First-principles data

| crystal | symmetry | system | lab value | method | remark | result |
|---|---|---|---|---|---|---|
| PbBi2NiO6 | No. 146 | - | - | DFT-PBEsol | doubtful | reciprocal of the direction-averaged inverse hole effective mass 1.633 m_0 |
| ZrSiC2 | R3m | +3.6% biaxial strain in the (0001) plane, other dimensions held | - | PBE+SOC | - | theoretical lowest direct bandgap 1.100 eV |
| AlCu | No. 221 | - | AlCu (η2, C2/m): formation enthalpy -39.9 kJ/mol | PET-OMAD-S (machine-learned potential) | - | E_f -0.2 eV per atom |
| AuCuPb4Sn4 | C2 | +1% biaxial strain in the (001) plane | - | PET-OMat-S (machine-learned potential) | - | strain energy per atom 0.992 meV/atom; average in-plane stress (tensile positive) 0.568 GPa |